First-principles data

HSE06 hybrid DFT predicts that Ga(Si) in 4H-silicon carbide (4H polytype, charge 0, spin 1/2, on the hexagonal site of Si, about C1 symmetry, nucleus: C with 3 Si at 1.85 to 1.87 Å and 1 Ga at 2.06 Å, with the most spin) has an A_iso(¹³C) of 18.0 MHz, an axial component b of the carbon-13 hyperfine tensor (A∥ = a + 2b) of 21.5 MHz, a net spin within the atom's Voronoi cell of 0.214 electrons, an integrated s spin density inside the atomic PAW sphere of 0.006 electrons and a PAW-sphere p spin population of the atom of 0.121 electrons. HSE06 hybrid DFT predicts that a vacancy of C next to interstitial H in C (Fd-3m) (charge 0, spin 3/2, about C3v symmetry, nucleus: C with 4 C at 1.54 Å, 2.52 Å from the atom with the most spin, mean of 3 alike, the higher in isotropic coupling's size of 2 such) (remark: a state with opposed spins is lower; not HSE06's ground state) has an A_iso(¹³C) of 4.13 MHz, an axial component b of the carbon-13 hyperfine tensor (A∥ = a + 2b) of -0.43 MHz, a net spin within the atom's Voronoi cell of 0.014 electrons, an integrated s spin density inside the atomic PAW sphere of 0.002 electrons and a PAW-sphere p spin population of the atom of 0.009 electrons. r2SCAN on HSE06 geometries gives a nearest-neighbor C(Si)–P(Si) pair in low quartz (silicon dioxide) (charge 0, spin 1/2, about C1 symmetry, nucleus: C with 3 O at 1.35 to 1.37 Å, part of the defect and with the most spin) (remark: this charge is never the stable one; in a test radical the isotropic part was over 25% off the all-electron value) an A_iso(¹³C) of 533 MHz and an axial component b of the carbon-13 hyperfine tensor (A∥ = a + 2b) of 74.1 MHz. DD-PBE0 on HSE06 geometries gives C on O's site in MgO (Fm-3m) (charge +2, spin 1, about C2v symmetry, nucleus: C with 1 O at 1.39 Å and 4 Mg at 2.10 to 2.30 Å, part of the defect and with the most spin) (remark: this charge is never the stable one) an A_iso(¹³C) of 57.0 MHz, an axial component b of the carbon-13 hyperfine tensor (A∥ = a + 2b) of -36.8 MHz and a net spin within the atom's Voronoi cell of 1.348 electrons. DD-PBE0 on HSE06 geometries predicts that Sb on Si's site next to interstitial C in diamond cubic Si (Fd-3m) (charge 0, spin 1/2, about Cs symmetry, nucleus: C with 3 Si at 1.77 to 1.80 Å, part of the defect, 1.77 Å from the atom with the most spin) (remark: rough, as it's sensitive to the k-mesh) has an A_iso(¹³C) of 1.50 MHz and an axial component b of the carbon-13 hyperfine tensor (A∥ = a + 2b) of 1.47 MHz. HSE06 hybrid DFT gives a nearest-neighbor C(O)–N(O) pair in alpha-aluminium oxide (charge +2, spin 1/2, about C1 symmetry, nucleus: C with 1 N at 1.41 Å, 1 O at 1.49 Å and 3 Al at 2.14 to 2.26 Å, part of the defect and with the most spin) an A_iso(¹³C) of 89.6 MHz, an axial component b of the carbon-13 hyperfine tensor (A∥ = a + 2b) of 60.7 MHz, a net spin within the atom's Voronoi cell of 0.543 electrons, an integrated s spin density inside the atomic PAW sphere of 0.023 electrons and a PAW-sphere p spin population of the atom of 0.308 electrons.